Computed values

crystal & symmetry & system & functional & energy of substitution [eV] \\
\hline
Bi2Si3O9 & P63/m, #176 & S(O) (next to 2 Si), 1 out of 18 & MACE-MPA-0 (machine-learned potential) & 3.89 \\